First-principles data

[r2SCAN+rVV10] Bi2 In3 Sn2 [Immm]: ⟨V_Bader⟩(In) = 26.5 Å^3, ⟨V_Bader⟩(Sn) = 28.3 Å^3, ⟨V_Bader⟩(Bi) = 31.4 Å^3